First-principles data

[HSE] AsCuSe (Pbcn, orthorhombic): calculated lowest direct bandgap = 0.63 eV
[HSE] Cs₃KO₆Po₂ (P3̄m1, trigonal): calculated lowest direct bandgap = 4.47 eV, calculated Eg (with SOC) = 4.28 eV, calculated smallest direct gap including spin–orbit coupling (SOC) = 4.29 eV
[HSE] CsNiUS3 (Cmcm): calculated lowest direct bandgap = 1.70 eV
[HSE] Cs₂S₃U (C2/m, monoclinic): calculated lowest direct bandgap = 2.58 eV